[optB88-vdW//r²SCAN+rVV10] methylated a-SiO2 (SiOCH model) with 2.8 Si-CH3 and 1.4 OH per nm², reaction C-H* + RuO4 → C-(RuO4·H)* at a full inhibitor layer of 1,3-dimethylimidazol-2-ylidene (bound by IMe + H* → C5H9N2*; 0.7 per nm²), supercell area of 1.45 nm² (remark: not checked against measurements; an unconfirmed saddle; one patch of a glass that a learned potential made; the slab may have a lower form): E_TS relative to the separated reactants = 0.67 eV, transition-state energy relative to the adsorbed state = 1.20 eV, transition-state energy difference between the inhibited and uninhibited surfaces (inhibited − uninhibited, each at its best site) = -0.01 eV
[HSE06 on r²SCAN geometries] Ga2O3 in the amorphous phase, O atom (bonded to 3 Ga at 1.82 to 1.90 Å), non-defective cell, melt-quench realization 2 (remark: such values missed their lab check; a learned potential made the glass): ¹⁷O NMR quadrupolar coupling parameter C_Q = 5.45 MHz
[r²SCAN+rVV10//rev-vdW-DF2] reaction tmeda* → CH3N(CH2)CH2CH2N(CH3)CH3* + H* on Ni/Si-terminated NiSi(111), tmeda: tetramethylethylenediamine (remark: the same calculation in rev-vdW-DF2 missed its lab check): activation energy from the adsorbed reactant = 1.58 eV, transition-state energy referenced to the vapour-phase reactant = -0.40 eV
[a collision-limit estimate on ωB97M(2)//PBE0-D3(BJ) with Lindemann falloff] the gas-phase reaction Mo(CH2CHCH2)Cp(CO)2 → Mo(CH2CHCH2)Cp(CO) + CO (remark: not checked against measurements; a ground state's spin is unsure): log10 of an upper bound on the rate constant in s⁻¹ at 300 °C, in 100 Pa of N2 = -0.2
[r²SCAN+rVV10] freestanding (11-20)-oriented film of wurtzite ZnO (P63mc, 6 cation layers thick), without adsorbed species (remark: not checked against measurements): effective coordination number (ECoN) of cation layer 1, counted from the surface (average of the two surfaces) = 3.0, effective coordination number (ECoN) of cation layer 2, counted from the surface (average of the two surfaces) = 4.0, effective coordination number (ECoN) of cation layer 3, counted from the surface (average of the two surfaces) = 4.0
[HSE06 on r²SCAN geometries] amorphous In-Ga-Zn-O (In:Ga:Zn = 1:2:1), O atom (bonded to 1 In and 2 Zn; 3.04 Å from the defect) at an O vacancy (charge +2; the missing O was bonded to 1 Ga and 3 Zn; nearest metals Zn at 2.2 Å, Zn at 2.4 Å, Ga at 2.7 Å, Zn at 2.9 Å and In at 3.5 Å) (remark: such values missed their lab check; a learned potential made the glass): ¹⁷O NMR quadrupolar coupling parameter C_Q = 4.40 MHz
[rev-vdW-DF2//r²SCAN+rVV10] Si(111) with one F on each top Si atom, etch step F(g) → F (on the site's own Si), with none of the surface's bonds parted (the first reaction of F• near the Si-Si back bond of (*Si)3SiF), cell area 1.15 nm² (remark: not checked against measurements; its electronic state is in doubt): reaction energy from the separated reactants to the product = -3.76 eV
[rev-vdW-DF2 on r²SCAN+rVV10 geometries] a-SiN:H ([H] = 20 at.%, cell composition Si44N62H26), one Xe atom, bottleneck of one cell, ring atoms: 9 Si and 9 N, center to nearest atom of unperturbed glass: 1.68 Å, shortest contact: 2.42 Å for Xe–H (remark: not checked against measurements; the glass is a bond-switching model): activation energy of permeability (peak of the lowest-barrier path across the glass, gas-phase reference) = 3.33 eV, migration barrier from the lowest-energy site to the highest saddle point on the most favorable path through the glass = 3.81 eV
[r²SCAN ΔSCF] InGaZnO4 in the amorphous phase, hydroxyl's O at an O vacancy holding two H (charge +2) (remark: a learned potential made the glass; without the cell's charged background, about 0.2 eV higher per unit of positive charge; some sites aren't minima in HSE06; some sites include a lasting rearrangement of the glass): O 1s BE shift vs. the defect-free film's O mean (average of 15 sites) = 1.43 eV, ΔBE(O 1s) relative to the O mean in the defect-free film (min of 15 sites) = 0.47 eV, shift in O 1s core-electron binding energy (ΔCEBE) from the O average of the film without defects, maximum of 15 sites = 2.00 eV, O 1s core-level binding energy shift relative to the O average in the defect-free film, averaged over the 4 sites bonded to 1 In and 1 Ga = 1.26 eV, site-averaged O 1s CLS in 1 In + 1 Ga + 1 Zn coordination (3 sites, site BE minus mean O BE in the defect-free film) = 1.62 eV
[CCSD(T)//PBE0-D3(BJ)] gas-phase reaction Si(NMe2)3(NEt2) → SiH(NMe2)3 + EtN=CHMe (remark: not checked against measurements): Δ‡H at 298 K (one step) = 309.9 kJ mol⁻¹
[one-shot HSE06 on r²SCAN+rVV10 orbitals and geometries] freestanding (-111)-oriented monoclinic ZrO2 (P21/c) thin film with a thickness of 8 cation layers, without adsorbed species (remark: not checked against measurements): surface formation energy (mean of both faces) = 1.04 J/m2, energy with respect to the bulk monoclinic (P21/c) phase = 180.3 meV per cation
[r²SCAN-D4//ωB97X-D3(BJ)] gaseous CoCl3, name: cobalt trichloride (remark: not checked against measurements): IE_v = 10.67 eV, vertical first electron affinity = 3.51 eV, EA_adiab = 3.75 eV